{"formula": "rhombohedral Sc8C4N", "sg": "R-3m, no. 166", "xc": "DFT-r2SCAN", "colour CIELAB (L*)": 70, "colour CIELAB (a*)": -3, "colour CIELAB (b*)": 8, "colour CIELAB (C*)": 9}